gaseous AlMe2(AsH3), name: (arsine)dimethylaluminium
functional: binary-encounter-Bethe (BEB) theory on Hartree-Fock orbitals with an ωB97M-V threshold
remark: not checked against measurements
σ_max (total electron-impact ionization): 15.2 Å²
electron energy at the ionization cross section maximum: 60 eV